Calculated properties

Hf2SnS4Se2 (P3m1) / MACE-MPA-0+D3(BJ) (machine-learned potential) / V/N 22.8 A^3/atom
HgAsSb (P3m1), (0001) in-plane biaxial strain of +1% / HSE06 hybrid DFT / calculated VBM–CBM gap 0.00 eV
Hf2TaCo9 (R-3m), (0001) in-plane biaxial strain of +0.75% / r2SCAN meta-GGA / strain perpendicular to the (0001) plane -0.565 %
BaCaHf2O6 (P4/mmm) / DFT (PBEsol) / V/N 13.8 A^3/atom